Calculated properties

formula & space group & measured & functional & remark & result \\
\hline
Ba3SnN & P4/mmm & - & HSE06 & - & highest magnetic moment on any atom 0.31 μ_B; spontaneous magnetization 0.02 T \\
spinel Mn₂CoO₄ & - & Mn2CoO4 (spinel): saturation moment per atom = 0.014 μB (4 K) & r2SCAN+U & the magnetic order is undecided & highest magnetic moment on any atom 3.33 μ_B; spontaneous magnetization 0.00 T; min(E_non-FM) − EFM -57 meV per magnetic atom \\
AlZn₃Sr₃ & Cmcm & - & r2SCAN & - & volumetric mass density 4.19 g/cc; ΔE vs. competing phases 3 meV atom⁻¹; cohesive energy 2.15 eV/atom; DOS at the Fermi level 0.54 per eV per atom \\
Zr2TaC3 & Immm & - & r2SCAN & - & E_form -0.93 eV/atom \\